Calculations on hollandite titanium(IV) oxide with r²SCAN yield a ΔE<sub>f</sub> of -3.3 eV/atom. When TiO2 (phase not stated) is measured, the formation enthalpy is -939.7 kJ/mol (298.15 K).